Computed values

PBEsol run on BiPd₁₂Sn₃ in P4/mmm, Pdᵢ⁰, 32-atom supercell, elemental reference states finished: formation energy = 4.20 eV
LDA+U run on O₈Pb₂Ti₃ in C2/m finished: theoretical band gap = 2.21 eV
r2SCAN run on Fe2Co3Ir7 in Cmmm finished: Poisson's ratio (Hill average) = 0.294, longitudinal speed of sound in a polycrystal = 5.041 km/s, transverse speed of sound in a polycrystal = 2.721 km/s, elastic Debye temperature = 383.0 K
r2SCAN run on Br₂CaHg in R-3m finished: elastic Debye temperature = 105.2 K
BEEF-vdW run on CuSnBiTe3 in P21/m, (100) surface, 9.0 Å film finished: density of states within about 0.2 eV of the Fermi level = 0.217 states/eV per atom
r2SCAN run on TiMnRh2 in P4/mmm, neutral Rh-on-Mn antisite, 32-atom cell finished: density of states within about 0.4 eV of the Fermi level = 0.386 states/eV per atom, spin polarisation near the Fermi level = -9.41 %, net spin moment of the cell = 37.48 μB, largest spin moment on one atom = 4.156 μB
HSE06 run on ordered Cd₀.₅Zn₀.₅Si₀.₅Ge₀.₅As₂ in I-4 finished: formation energy = -0.21 eV per atom
r2SCAN run on ordered Ga₀.₂Al₀.₈P₀.₈As₀.₂ (010) in Cm, d_slab = 5.8 Å finished: ionization potential = 5.73 eV
r2SCAN run on CoCuIn₂ in P4/mmm, In_Cu⁰, supercell size: 32 atoms (remark: doubtful: the result may have an error that comes from the set-up or the analysis) finished: mean outward shift of the defect site's first shell of neighbours = 0.059 Å
PET-OMat-S (machine-learned potential) run on ordered In₂Al₂.₅Ga₀.₅As₄Bi in C2 finished: transverse speed of sound in a polycrystal = 2.415 km/s, elastic Debye temperature = 264.0 K
PBEsol run on AuMgSr in Pnma finished: lowest optical phonon at the zone centre (negative if imaginary) = 49.54 cm⁻¹
r2SCAN+rVV10+SOC run on At₂Pb in R-3m, isolated sheet, layer count 3 finished: electron affinity = 4.29 eV
r2SCAN run on GaNiZr in P-62m, Nb_Zr, 1 of 9 replaced finished: density of states within about 0.4 eV of the Fermi level = 0.447 states/eV per atom
WC run on Ta3Nb5P8 in Amm2, neutral Ta vacancy (site 1 of 2), 32-atom cell, from the pure elements (remark: doubtful: it includes the strain energy of another functional's geometry) finished: formation energy = 4.57 eV
HISS run on CuHfTi in P4/mmm finished: theoretical band gap = 0.00 eV
r2SCAN+D3(BJ)-ATM run on MgVO3 in Cmcm finished: largest spin moment on one atom = 0.788 μB
MACE-MPA-0 (machine-learned potential) run on AlPd₄ZnZr₂ in P-3m1, V_Al⁰, 72-atom supercell, elemental reference states finished: formation energy = 2.50 eV
HSE06 run on CSi in R3m, isolated sheet, layer count 3 (remark: doubtful) finished: ionization potential = 4.95 eV [expt.: CSi (cubic, F-43m): ionisation energy 7 eV (photoemission threshold)]
r2SCAN run on HfN₂Zn in P3m1, Si_N (6-fold site), 1 of 18 replaced finished: net spin moment of the cell = 1 μB, largest spin moment on one atom = 0.265 μB
HISS run on HfN in P6₃/mmc, Se_N, 1 of 24 replaced finished: density of states within about 0.4 eV of the Fermi level = 0.202 states/eV per atom
PBEsol+U run on VAlO3 in P21/m, (100) surface, 9.8 Å film (remark: not the ground state) finished: largest spin moment on one atom = 1.958 μB
HSE06+D3(BJ) run on S₆TaW₂ in Cm, isolated sheet, layer count 2 finished: density of states within about 0.2 eV of the Fermi level = 0.223 states/eV per atom
WC run on NaO (110) in Cmce, d_slab = 10.7 Å finished: electron affinity = 1.19 eV
r2SCAN run on BaIrP₂Rh in I-4m2 finished: lattice constant a = 3.940 Å, lattice constant c = 12.81 Å